First-principles data

[r²SCAN+rVV10] Li₂ZnSe₂ (P4̄m2, #115): density = 4.04 g/cm3, atomization energy per atom = 3.19 eV per atom